Calculated properties

Q: What does PW6B95-D3(BJ) on a saddle from the learned potential OrbMol-v2 give for vapor-phase SiF$_2$ insertion into a bond of ScBr$_3$ producing Sc(SiBrF$_2$)Br$_2$ (remark: not checked against measurements; DFT didn't confirm this saddle)?
A: The saddle-point electronic energy relative to the reactant asymptote on the singlet PES (step 2 of 2) is -89.6 kJ mol⁻¹.

Q: What does PBE0-D3(BJ) on a saddle from the learned potential OrbMol-v2 give for the gas-phase ligand exchange RhH2Cl + BH3 → RhH3 + BH2Cl (remark: not checked against measurements; DFT didn't confirm this saddle)?
A: The singlet TS electronic energy with respect to the isolated reactants is -122.9 kJ mol⁻¹.

Q: What does ωB97M-V on a saddle from the learned potential OrbMol-v2 give for the gas-phase ligand exchange SiCl(CH2CH3)(CH3)2 + Zn(C2H5)2 → SiCl(CH2CH3)2(CH3) + Zn(C2H5)(CH3) (remark: not checked against measurements; DFT didn't confirm this saddle)?
A: The singlet TS electronic energy with respect to the isolated reactants is 163.8 kJ mol⁻¹.

Task: estimate the PW6B95-D3(BJ) on a saddle from the learned potential OrbMol-v2 result for the gas-phase oxidative addition NbHCp2 + CH3OH → NbH2(CH3O)Cp2 (remark: not checked against measurements; DFT didn't confirm this saddle).
Answer: relative electronic energy of the TS, triplet path, referenced to infinitely separated reactants 204.9 kJ mol⁻¹